Calculated properties

HSE06+D3 predicts that tetragonal Cu$_2$Be$_2$Te$_3$ (I$\bar{4}$m2) has a magnetic moment of 0.00 μB per atom.

r2SCAN meta-GGA gives trigonal MgAl$_6$SiC$_4$O$_4$ (P3m1) a magnetic moment of 0.00 μB per atom.

DFT (PBE) gives tetragonal CeRh$_2$Ir (P4/mmm) a magnetic moment of 0.00 μB per atom.

r2SCAN meta-GGA gives Rb3Li5GeO6 (Cccm) a magnetic moment of 0.00 μB per atom.

r2SCAN meta-GGA predicts that Ti3N4 (C2/c) has a magnetic moment of 0.00 μB per atom.

rev-vdW-DF2 gives trigonal Sr$_2$PtI$_2$ (P$\bar{3}$m1) a magnetic moment of 0.00 μB per atom.

vdW-DF-cx gives GeCl4 (P21/c) a magnetic moment of 0.00 μB per atom.

r2SCAN+rVV10 predicts that cubic LiTiPtAl (F$\bar{4}$3m) has a magnetic moment of 0.00 μB per atom.

DFT (PBE) predicts that cubic CeOs$_3$ (Pm$\bar{3}$m) has a magnetic moment of 0.00 μB per atom.

r2SCAN+rVV10 gives PbSO3 (P21/m) a magnetic moment of 0.00 μB per atom.

r2SCAN+rVV10 predicts that monoclinic Cu$_2$SiSe$_3$ (Cc) has a magnetic moment of 0.00 μB per atom.

r2SCAN meta-GGA predicts that ilmenite-type ZnGeO$_3$ (R$\bar{3}$) has a magnetic moment of 0.00 μB per atom.

r2SCAN meta-GGA gives rhombohedral Ba$_3$Gd$_2$Lu$_2$O$_9$ (R3) a magnetic moment of 0.00 μB per atom.

r2SCAN+rVV10 predicts that rhombohedral Mg$_2$PtTe (R$\bar{3}$m) has a magnetic moment of 0.00 μB per atom.

DFT (PBEsol) predicts that Rh6SiAsP (I4mm) has a magnetic moment of 0.00 μB per atom.

DFT (PBE) gives Cu3Au-type ZrIr$_3$ a magnetic moment of 0.00 μB per atom.

r2SCAN+U predicts that tetragonal CsRbCo$_2$O$_4$ (I$\bar{4}$) has a magnetic moment of 0.00 μB per atom.

DFT-LDA predicts that monoclinic Mg$_2$Pt$_2$GeSi (P2$_1$/m) has a magnetic moment of 0.00 μB per atom.

r2SCAN meta-GGA gives tetragonal CaY$_2$SnC (P4/mmm) a magnetic moment of 0.00 μB per atom.

optB86b-vdW predicts that orthorhombic Ga$_2$Al$_2$SeS$_5$ (Pmc2$_1$) has a magnetic moment of 0.00 μB per atom.

r2SCAN+rVV10 predicts that cubic Li$_2$PtAl (F$\bar{4}$3m) has a magnetic moment of 0.00 μB per atom.

BEEF-vdW predicts that tetragonal LiScO$_2$ (I4$_1$/amd) has a magnetic moment of 0.00 μB per atom.

r2SCAN meta-GGA gives rhombohedral PbTiF$_6$ (R$\bar{3}$) a magnetic moment of 0.00 μB per atom.

r2SCAN meta-GGA predicts that hexagonal DyPtP (P$\bar{6}$m2) (remark: 4f moments left out) has a magnetic moment of 0.00 μB per atom.